First-principles data

- Sc$_2$TaNbO$_8$ (#30), at 4 GPa: DFT (r2SCAN) first-shell O bond distance (max.) 2.148 Å, change in cell volume -1.798 %
- Mg$_3$GaSn$_4$ (#47): DFT (r2SCAN) atomic volume 23 Å³/atom
- MgAl$_2$SiO$_6$ (#148): TASK average electron effective mass 0.43 m₀
- ZnLi$_2$SiTe$_4$ (#121): hybrid DFT (HSE06) calculated minimum vertical band gap 1.798 eV